Calculations on an O atom (bonded to 2 In and 1 Ga; to 3 In and 1 Ga without the defect; 2.62 Å from the defect) at two interstitial H from a split H2 (charge 0; as one H on metal and a hydroxyl; the metals nearest to either H are In at 1.8 Å, In at 2.6 Å, In at 2.6 Å, In at 2.6 Å and In at 2.7 Å) in amorphous In-Ga-Zn-O (In:Ga:Zn = 4:1:1) with DFT (r2SCAN) (remark: not checked against measurements; a learned potential made the glass; with the core hole its sign may differ) yield an initial-state O 1s binding-energy shift (relative to its element's mean in the defect-free film) of -0.38 eV and an initial-state O 1s binding-energy shift (relative to the same atom without the defect) of 0.09 eV.